DFT results

Compound; Method; Smallest bond length between O of the adsorbate and Ru of the surface [angstrom]; Smallest bond length between C of the adsorbate and Ru of the surface [angstrom]; Length of the O–C bond in the adsorbed state [angstrom]; Longest C–H bond in the adsorbed species [angstrom]; max. C-C bond length (adsorbate) [angstrom]
cyclo[CCCH(O)CHCH] surface species on ruthenium (10-11); rev-vdW-DF2; 2.11; 1.97; 1.46; 1.11; 1.55